First-principles data

r2SCAN+rVV10 run on bare Al(111), surface Al atom (bonded to 6 Al, and to N of the adsorbate; 0.4 Å above the adsorbate-free surface's top heavy atom; one of 3 alike) beside reacted Sn(NMe2)4 (split into C6H18N3Sn (on Al) and C2H6N (on Al)), coverage 0.91 per nm² (remark: other products may be lower) finished: shortest bond length Al-Al = 2.80 Å, longest bond length Al-Al = 2.99 Å, bond length Al-N (to the adsorbate) = 1.93 Å